Q: What does PET-OMAD-S (machine-learned potential) give for AlIn₂NSb₂ (100) in I4̄m2 (d_slab = 6.2 Å)?
A: The E_surf is 0.54 J m⁻².

Task: estimate the PET-OMat-S (machine-learned potential) result for the (110) surface of chalcopyrite CuGaSe2 in I-42d (8.0 Å film).
Answer: E_surf 0.33 J m⁻²

Q: What does PET-OMat-S (machine-learned potential) give for Ni₂MnScP₂ (010) in Pmc2₁ (d_slab = 20.6 Å)?
A: The E_surf is 1.57 J m⁻².

Q: What does DFT (LDA) give for CuCoTi₂ (010) in P2₁/m (d_slab = 4.5 Å)?
A: The E_surf is 2.48 J m⁻².

Task: estimate the DFT-PBEsol result for Al₂Ru (110) in I4/mmm (d_slab = 4.4 Å).
Answer: E_surf 2.01 J m⁻²

Q: What does DFT (LDA) give for Ga₂InAs₂Sb (112̄0) in P3m1 (d_slab = 8.4 Å) (remark: doubtful: it includes the strain energy of another functional's geometry)?
A: The E_surf is 0.63 J m⁻².

Task: estimate the DFT-PBEsol result for PbSnSi₄Ge₆ (010) in Cm (d_slab = 18.3 Å).
Answer: E_surf 1.09 J m⁻²

Task: estimate the DFT-r2SCAN result for B3 MgTe (110) (d_slab = 6.9 Å).
Answer: E_surf 0.41 J m⁻²

Task: estimate the DFT-r2SCAN result for rocksalt AgCl (001) in Fm3̄m (d_slab = 11.2 Å) (remark: doubtful: it includes the strain energy of another functional's geometry).
Answer: E_surf 0.24 J m⁻²

Q: What does PET-OMAD-S (machine-learned potential) give for VTlO₃ (010) in Pbcm (d_slab = 21.9 Å)?
A: The E_surf is 0.22 J m⁻².

Task: estimate the DFT-PBEsol result for Al₄Ni₃ (001) in C2/m (d_slab = 13.6 Å).
Answer: E_surf 1.62 J m⁻²

Task: estimate the DFT-r2SCAN result for ordered AlP₀.₇₅As₀.₂₅ (112̄0) in R3m (d_slab = 9.8 Å) (remark: doubtful: it includes the strain energy of another functional's geometry).
Answer: E_surf 0.99 J m⁻²

Task: estimate the DFT (LDA) result for the (100) surface of LiLaTiO4 in P4/nmm (9.4 Å film) (remark: doubtful: it includes the strain energy of another functional's geometry).
Answer: E_surf 1.11 J m⁻²

Q: What does DFT-PBE give for the (11-20) surface of SiSn in P63/mmc (5.7 Å film) (remark: doubtful: it includes the strain energy of another functional's geometry)?
A: The E_surf is 0.55 J m⁻².

Task: estimate the PET-OMat-S (machine-learned potential) result for hexagonal WSi₂ (0001) (d_slab = 8.9 Å).
Answer: E_surf 1.66 J m⁻²

Task: estimate the DFT-PBE result for the (11-20) surface of CuInO2 in P3m1 (3.5 Å film).
Answer: E_surf 0.44 J m⁻²

Task: estimate the optB86b-vdW result for ZrGeSb (101) in P4/nmm (d_slab = 13.8 Å) (remark: doubtful: it includes the strain energy of another functional's geometry).
Answer: E_surf 1.40 J m⁻²

Q: What does DFT-r2SCAN give for NbP (110) in I4₁md (d_slab = 7.1 Å) (remark: doubtful: it includes the strain energy of another functional's geometry)?
A: The E_surf is 2.28 J m⁻².

Task: estimate the DFT-r2SCAN result for the (010) surface of Al2AsP in Pmc21 (20.4 Å film) (remark: doubtful: it includes the strain energy of another functional's geometry).
Answer: E_surf 0.81 J m⁻²

Q: What does TPSS give for ordered PbS₀.₅Se₀.₅ (112̄0) in P3m1 (d_slab = 6.3 Å) (remark: doubtful: it includes the strain energy of another functional's geometry)?
A: The E_surf is 0.45 J m⁻².

Task: estimate the DFT (LDA) result for AuCuTe (010) in Cmcm (d_slab = 13.3 Å) (remark: doubtful: it includes the strain energy of another functional's geometry).
Answer: E_surf 0.50 J m⁻²

Task: estimate the DFT (LDA) result for the (11-20) surface of NaNbO3 in R3c (5.5 Å film) (remark: doubtful: it includes the strain energy of another functional's geometry).
Answer: E_surf 0.98 J m⁻²

Task: estimate the DFT (LDA) result for the (100) surface of Ag2S in Cmcm (9.3 Å film) (remark: doubtful: it includes the strain energy of another functional's geometry).
Answer: E_surf 0.47 J m⁻²

Q: What does PET-OMAD-S (machine-learned potential) give for YLuPCl (112̄0) in R3m (d_slab = 5.9 Å)?
A: The E_surf is 0.96 J m⁻².